(010) Ce2Ni2Sn surface (Immm, No. 71), d_slab = 11.5 Å | r2SCAN meta-GGA (remark: doubtful: it includes the strain energy of another functional's geometry) | surface energy γ: 1.04 J m⁻²